| Crystal | Case | Method | Remark | Core-level Ru 3d5/2 binding energy (from the Fermi level, calibrated to one measured line) [eV] | Core-level Ru 3d5/2 binding-energy shift (relative to the substrate's own line) [eV] | Initial-state part of the Ru 3d5/2 shift (relative to the substrate's own line) [eV] | Final-state (screening) part of the Ru 3d5/2 shift (relative to the substrate's own line) [eV] |
|---|---|---|---|---|---|---|---|
| clean Ru(0001) surface | surface Ru atom (bonded to 9 Ru, and to Si and I of the adsorbate; 0.1 Å above the adsorbate-free surface's top heavy atom) beside reacted SiH2I2 (split into Si (on Ru), 2 × H (on Ru) and 2 × I (on Ru)), adsorbed at an areal density of 0.99/nm² | r2SCAN ΔSCF on r2SCAN+rVV10 geometries | its lab check passed, but had no case like this; other products may be lower | 279.69 | -0.30 | -0.30 | 0.00 |